First-principles data

rigid-ion Morse (force field) run on MgZn3O4 (space group No. 156), under biaxial strain of -1.2% in the (0001) plane finished: atomic volume = 11.6 Å^3/atom
SevenNet-l3i5 (machine-learned potential) run on MgZnSn2O6 (space group No. 146) finished: atomic volume = 11.8 Å^3/atom